Simulation summary

MgZn7Se8 [F-43m, cubic], bismuth-on-magnesium substitution (Bi_Mg), chemically ordered alloy by r²SCAN with HSE06 band edges + a polaron self-interaction correction -> zero phonon line (hole capture at charge 0) 2.07 eV, relaxation energy (hole capture at charge 0) 0.61 eV, mean phonon energy (hole capture at charge 0) 14 meV, lower bound on the Huang Rhys factor (hole capture at charge 0) 43.0, classical barrier to nonradiative capture (hole capture at charge 0) 0.87 eV, emission width at 300 K (hole capture at charge 0) 0.42 eV
fluorinated monoclinic HfO2(-111), with 18.3 F per nm², O atom (bonded to Mo) of intact adsorbed MoOCl4, coverage 0.76 per nm² by r²SCAN ΔSCF on r²SCAN+rVV10 geometries (remark: not checked against measurements; the surface is metastable, as it has a lower form) -> core-level O 1s binding-energy shift (relative to O bonded to Mo in gaseous MoOCl4) -1.11 eV, initial-state part of the O 1s shift (relative to O bonded to Mo in gaseous MoOCl4) -0.22 eV, final-state (screening) part of the O 1s shift (relative to O bonded to Mo in gaseous MoOCl4) -0.89 eV
HF2⁻-mediated Si–Si scission of SiH3-SiH3 (a cluster representing silicon) in aqueous medium, 4 additional explicit H₂O, etchant at 1 mol L⁻¹, associative reaction path by ωB97M-V/C-PCM//B3LYP-D4 (remark: this method missed its lab check) -> Gibbs energy of the reactant complex relative to the separated reactants (25 °C) 32.4 kJ/mol, Gibbs energy of the first transition state relative to the separated reactants (Si-F forms, 25 °C) 71.6 kJ/mol, Gibbs energy of the first intermediate relative to the separated reactants (adduct, 25 °C) 58.4 kJ/mol, Gibbs energy of the second intermediate relative to the separated reactants (with the bond broken and a new group on the center, 25 °C) 86.0 kJ/mol, Gibbs energy of the third transition state relative to the separated reactants (2 H transfers, 25 °C) 96.3 kJ/mol, Gibbs energy of the product complex relative to the separated reactants (25 °C) -76.0 kJ/mol
amorphous Ga-Zn oxide (Ga:Zn = 1:1), O atom (bonded to 2 Ga and 1 Zn at 1.85 to 1.97 Å), defect-free, quenched sample 4 by HSE06 on r²SCAN geometries (remark: such values missed their lab check; a learned potential made the glass) -> quadrupole coupling C_Q of ¹⁷O 4.99 MHz